Computed values

[HSEsol] monoclinic SnSi2Ge3 (100) surface (space group C2/m, no. 12), d_slab = 17.2 Å, hydrogen termination: E_vac − E_CBM = 3.64 eV
[DFT (r2SCAN)] cubic Rb2ReI6 (rubidium rhenium iodide) (space group Fm-3m, no. 225), (111) surface, 13.0 Å thick film (remark: not the ground state): E_vac − E_CBM = 4.23 eV
[HSE03] Rb2LiCrI6, (10-10) film, about 14 Å thick (on the ordered crystal's own axes), with Br for the outermost I: E_vac − E_CBM = 3.77 eV
[DFT (PBEsol)] Y2Ge3N4O3, (100) film, about 8 Å thick (on the ordered crystal's own axes): E_vac − E_CBM = 3.89 eV
[r²SCAN+rVV10] ordered WS1.5Te0.5, Se_S (site 2 of 3) in a sheet, 8.33% Se-doped (remark: doubtful): E_vac − E_CBM = 4.36 eV
[hybrid DFT (HSE06)] tetragonal AcOBr (101) surface (space group P4/nmm, no. 129), 11.1 Å thick film: E_vac − E_CBM = 0.99 eV
[DFT (PBEsol)] rhombohedral BaZrP2 (barium zirconium phosphide) (space group R-3m, no. 166), (11-20) surface, 7.8 Å thick film: E_vac − E_CBM = 3.15 eV
[sX-LDA] InAl4P3Sb2 (space group R3m), (11-20) surface, 6.2 Å film: E_vac − E_CBM = 5.00 eV
[hybrid DFT (HSE06)] tetragonal YSc2N3 (yttrium scandium nitride) (space group P4/nmm, no. 129), (100) surface, 6.5 Å thick film: E_vac − E_CBM = 1.93 eV
[DFT (PBEsol)] InAl2P2Sb (space group P3m1), (11-20) surface, 6.1 Å film: E_vac − E_CBM = 4.93 eV
[DFT (r2SCAN)] SrS3, (100) film, about 13 Å thick, with O for the outermost S (remark: doubtful: the cells may differ in a second way, such as a distortion that only some of them made, so their differences needn't come from the stated change): E_vac − E_CBM = 2.82 eV
[r²SCAN+D3(BJ)] tetragonal LaAgF4 (lanthanum silver fluoride) (space group P4/mmm, no. 123), (101) surface, 6.6 Å thick film: E_vac − E_CBM = 2.83 eV